Simulation summary

gaseous AlMe3(AsH3) (name: (arsine)trimethylaluminium) was studied in ωB97M-V without VV10//ωB97X-D3(BJ), where its permanent dipole moment equals 3.05 D.
gaseous [Ga(NEt2)3]2 was studied in PBE0-D3(BJ), where its dipole moment μ equals 0.36 D, its HOMO level equals -5.41 eV, its computed HOMO-LUMO separation equals 5.15 eV, its zero point energy equals 2203.8 kJ/mol, its molar entropy under standard conditions of pressure, 298 K equals 1048 J/(mol K) and its harmonic frequency of the strongest IR band equals 3119 cm⁻¹.
Within scalar-relativistic r2SCAN, an isolated pair of neutral Al and I atoms (lowest electronic state found, positive if the I end is positive) is found to have a net electric dipole at a pair distance of 0.25 Å of 2.11 D, a net electric dipole at a pair distance of 0.3 Å of -0.55 D, a net electric dipole at a pair distance of 0.35 Å of -1.14 D, a net electric dipole at a pair distance of 0.4 Å of -2.40 D, a net electric dipole at a pair distance of 0.45 Å of -1.54 D and a net electric dipole at a pair distance of 0.5 Å of -0.44 D.
gaseous YCl2(NEtMe) was studied in PBE0-D3(BJ), where its dipole moment μ equals 3.50 D, its HOMO level equals -6.64 eV, its computed HOMO-LUMO separation equals 4.52 eV, its zero point energy equals 292.6 kJ/mol, its molar entropy under standard conditions of pressure, 298 K equals 440 J/(mol K) and its harmonic frequency of the strongest IR band equals 367 cm⁻¹.
Within ωB97M-V without VV10//ωB97X-D3(BJ), gaseous MoO3 (name: molybdenum trioxide) is found to have a permanent dipole moment of 4.63 D.
Within scalar-relativistic r2SCAN, an isolated neutral Si–Ga atom pair (lowest state identified, negative values mean the gallium end is negative) is found to have a net electric dipole at a pair distance of 1.1 Å of 0.17 D, a net electric dipole at a pair distance of 1.2 Å of 0.31 D, a net electric dipole at a pair distance of 1.3 Å of 0.47 D, a net electric dipole at a pair distance of 1.4 Å of 0.63 D, a net electric dipole at a pair distance of 1.5 Å of 0.79 D and a net electric dipole at a pair distance of 1.6 Å of 0.92 D.
Within PBE0-D3(BJ), gaseous Ir(Me-amd)(chd) (Me-amd: N,N'-dimethylacetamidinato, chd: 1,3-cyclohexadiene) is found to have a dipole moment μ of 2.39 D, a HOMO level of -5.16 eV, a computed HOMO-LUMO separation of 4.41 eV, a zero point energy of 673.4 kJ/mol, a molar entropy under standard conditions of pressure, 298 K of 510 J/(mol K) and a harmonic frequency of the strongest IR band of 2993 cm⁻¹.
Within scalar-relativistic r2SCAN, an isolated neutral F–Cu atom pair (lowest state identified, negative values mean the copper end is negative) is found to have a net electric dipole at a pair distance of 0.45 Å of -0.76 D, a net electric dipole at a pair distance of 0.5 Å of -1.22 D, a net electric dipole at a pair distance of 0.6 Å of -1.98 D, a net electric dipole at a pair distance of 0.7 Å of -2.38 D, a net electric dipole at a pair distance of 0.8 Å of -2.14 D and a net electric dipole at a pair distance of 0.9 Å of -1.35 D.
gaseous GeH3(NEt2) was studied in PBE0-D3(BJ), where its dipole moment μ equals 0.65 D, its HOMO level equals -6.12 eV, its computed HOMO-LUMO separation equals 5.89 eV, its zero point energy equals 426.0 kJ/mol, its molar entropy under standard conditions of pressure, 298 K equals 396 J/(mol K) and its harmonic frequency of the strongest IR band equals 2156 cm⁻¹.
Within scalar-relativistic r2SCAN, an isolated neutral Ni–Hg atom pair (lowest state identified, negative values mean the mercury end is negative) is found to have a net electric dipole at a pair distance of 0.35 Å of -3.94 D, a net electric dipole at a pair distance of 0.4 Å of -1.78 D, a net electric dipole at a pair distance of 0.45 Å of 0.42 D, a net electric dipole at a pair distance of 0.5 Å of 1.73 D, a net electric dipole at a pair distance of 0.6 Å of 2.68 D and a net electric dipole at a pair distance of 0.7 Å of 3.09 D.
Within rev-vdW-DF2, gaseous Mo4F20 (from the crystal with space group C2/m, 1 formula unit per primitive cell) is found to have a permanent dipole moment of 0.33 D and a d_avg(Mo–F) of 1.916 Å.
Within ωB97M-V without VV10//ωB97X-D3(BJ), gaseous RuF (name: ruthenium monofluoride) is found to have a permanent dipole moment of 4.83 D.
gaseous GeHF2Cl (name: chlorodifluorogermane) was studied in ωB97M-V without VV10//ωB97X-D3(BJ), where its permanent dipole moment equals 2.27 D.
an isolated neutral Ti–Pb atom pair (lowest state identified, negative values mean the lead end is negative) was studied in scalar-relativistic r2SCAN, where its net electric dipole at a pair distance of 0.3 Å equals 2.18 D, its net electric dipole at a pair distance of 0.35 Å equals 2.25 D, its net electric dipole at a pair distance of 0.4 Å equals -0.44 D, its net electric dipole at a pair distance of 0.45 Å equals -1.00 D, its net electric dipole at a pair distance of 0.5 Å equals -1.51 D and its net electric dipole at a pair distance of 0.6 Å equals -4.25 D.
gaseous SeF6 (name: selenium hexafluoride) was studied in ωB97M-V without VV10//ωB97X-D3(BJ), where its permanent dipole moment equals 0.00 D.
gaseous TiCpMe3 was studied in PBE0-D3(BJ), where its dipole moment μ equals 1.08 D, its HOMO level equals -7.24 eV, its computed HOMO-LUMO separation equals 5.95 eV, its zero point energy equals 493.4 kJ/mol, its molar entropy under standard conditions of pressure, 298 K equals 468 J/(mol K) and its harmonic frequency of the strongest IR band equals 832 cm⁻¹.
gaseous MoCl3(OtBu) (name: (tert-butoxo)trichloromolybdenum) was studied in ωB97M-V without VV10//ωB97X-D3(BJ), where its permanent dipole moment equals 4.73 D.
Within PBE0-D3(BJ), gaseous Zr(NiPr2)(OMe)3 is found to have a dipole moment μ of 0.33 D, a HOMO level of -5.88 eV, a computed HOMO-LUMO separation of 5.61 eV, a zero point energy of 833.9 kJ/mol, a molar entropy under standard conditions of pressure, 298 K of 673 J/(mol K) and a harmonic frequency of the strongest IR band of 1211 cm⁻¹.
gaseous In(NMe2) was studied in PBE0-D3(BJ), where its dipole moment μ equals 0.35 D, its HOMO level equals -5.56 eV, its computed HOMO-LUMO separation equals 4.09 eV, its zero point energy equals 210.4 kJ/mol, its molar entropy under standard conditions of pressure, 298 K equals 325 J/(mol K) and its harmonic frequency of the strongest IR band equals 2944 cm⁻¹.
gaseous Rh(thd)(CO) (name: carbonyl(2,2,6,6-tetramethyl-3,5-heptanedionato)rhodium) was studied in ωB97M-V without VV10//ωB97X-D3(BJ), where its permanent dipole moment equals 2.79 D.
an isolated neutral N–Cr atom pair (lowest state identified, negative values mean the chromium end is negative) was studied in scalar-relativistic r2SCAN, where its net electric dipole at a pair distance of 0.8 Å equals -2.89 D, its net electric dipole at a pair distance of 0.9 Å equals -2.26 D, its net electric dipole at a pair distance of 1 Å equals -1.35 D, its net electric dipole at a pair distance of 1.1 Å equals -0.32 D, its net electric dipole at a pair distance of 1.2 Å equals 0.68 D and its net electric dipole at a pair distance of 1.3 Å equals 1.57 D.
gaseous WF5Br was studied in PBE0-D3(BJ), where its dipole moment μ equals 1.25 D, its HOMO level equals -9.75 eV, its computed HOMO-LUMO separation equals 5.03 eV, its zero point energy equals 33.8 kJ/mol, its molar entropy under standard conditions of pressure, 298 K equals 390 J/(mol K) and its harmonic frequency of the strongest IR band equals 706 cm⁻¹.
Within scalar-relativistic r2SCAN, an isolated pair of neutral Sr and Nb atoms (lowest electronic state found, positive if the Nb end is positive) is found to have a net electric dipole at a pair distance of 2.2 Å of -2.68 D, a net electric dipole at a pair distance of 2.4 Å of -1.20 D and a net electric dipole at a pair distance of 2.6 Å of -0.61 D.
gaseous Rh(allyl)3 was studied in PBE0-D3(BJ), where its dipole moment μ equals 0.40 D, its HOMO level equals -5.99 eV, its computed HOMO-LUMO separation equals 5.68 eV, its zero point energy equals 561.8 kJ/mol, its molar entropy under standard conditions of pressure, 298 K equals 432 J/(mol K) and its harmonic frequency of the strongest IR band equals 3147 cm⁻¹.